| Compound | Space group | System | Method | Remark | Result |
|---|---|---|---|---|---|
| stannite-type CuZn2GaS4 | - | - | r2SCAN meta-GGA | - | lattice thermal conductivity along the most conductive direction at 300 K (BTE, r2SCAN) 16.87 W m-1 K-1; r2SCAN isotope effect P = (κ_pure − κ_nat)/κ_nat on the lattice thermal conductivity at 300 K 1.52 % |
| stannite CuZn2InS4 | No. 121 | - | HSE06 hybrid DFT | - | ΔEf -0.80 eV per atom |
| CrMnB2 | No. 38 | - | DFT (PBEsol) | - | K0 295 GPa |
| MgCdTe2 | P-4m2 | - | r2SCAN+rVV10 with independent particles and HSE06's gap, at long wavelengths | - | independent-particle birefringence Δn in the long-wavelength limit 0.001; independent-particle refractive index in the long-wavelength limit 2.46 |
| ZrTaB4 | P6/mmm | - | Meep, on r2SCAN | - | wire-grid polarizer extinction ratio at 365 nm 27.4 dB; TM transmittance of the wire-grid polarizer at 365 nm 65 % |
| BaGe2O5 (barium digermanate) | No. 64 | (001) surface plane | r2SCAN+rVV10 | - | surface energy per unit area 0.54 J/m2 |
| K2AlF5 | P4/mmm | - | r2SCAN meta-GGA | - | K0 31 GPa |
| AgMg2GaS4 | No. 121 | bands: hse06, direction: fastest, kelvin: 300, field: 100, length: 50, mass: 0.26 | ensemble Monte Carlo (on r2SCAN's valleys corrected by HSE06, with an input set by hand) | with an input chosen by hand | transient electron drift velocity averaged over the initial 50 nm at 100 kV/cm 1.36 10⁷ cm/s; μe along the field (Monte Carlo) 290 cm²/(V s) |
| AgAlSiTe4 | No. 82 | - | r2SCAN meta-GGA | - | optical dielectric constant calculated with r2SCAN 8.43 |
| beta-sodium disulphide | No. 194 | - | the Bethe-Salpeter equation for an X-ray absorption spectrum (on r2SCAN's bands) | - | BSE-calculated cross-section σ at the first peak of the sulfur K-edge NEXAFS spectrum 0.37 Mb |
| K2NiF4-type barium orthoplumbate | - | gap: HSE06, wavelength: 589, thickness: 500 | an independent-particle absorption spectrum (r2SCAN, shifted to HSE06's gap) | - | theoretical absorption onset offset E_onset − Eg 0.66 eV; n at 589 nm 2.20; birefringence at 589 nm 0.102 |
| RaNb8O14 | No. 55 | - | r2SCAN meta-GGA | - | cell volume per atom 12.6 A^3/atom |
| Zr5Si2Bi | No. 140 | - | r2SCAN meta-GGA | - | spin polarization P of the electric current (P < 0 for minority spin) 0.00 %; smallest principal value of the plasma frequency tensor 2.30 eV; maximum directional plasma frequency ωp,max 2.64 eV; ρλ 22.0 10⁻¹⁶ Ω m²; product of bulk resistivity and mean free path along the most favourable axis 17.4 10⁻¹⁶ Ω m²; ρλ along the worst axis 25.4 10⁻¹⁶ Ω m² |
| (31-1) Li2In5 surface | No. 12 | - | r2SCAN meta-GGA | - | surface energy per unit area 0.45 J/m2 |
| (112) Pd8Sn2Ge surface | No. 123 | - | r2SCAN meta-GGA | - | electron work function 4.66 eV |
| palmierite-type tristrontium phosphate | - | gap: HSE06, wavelength: 589, thickness: 500 | r2SCAN with independent particles and HSE06's gap | - | difference in optical absorption threshold between polarizations 0.16 eV; optical absorption coefficient α at 589 nm 0.00 per μm; maximum theoretical power conversion efficiency (PCE) of a solar absorber layer 500 nm thick 0.0 %; IPA optical dielectric constant 2.91; νd 73.9 |